{"formula": "orthorhombic intermetallic MgPdGa(100)", "sg": "Pnma", "case": "5.8 Å thin film", "xc": "DFT-r2SCAN", "E_surf [J/m^2]": 1.09}